DFT results

According to hybrid DFT (HSE06), ordered TiPdCuIn0.5Al0.5 in P-4m2, No. 115 has a ΔE_f of -0.55 eV/atom.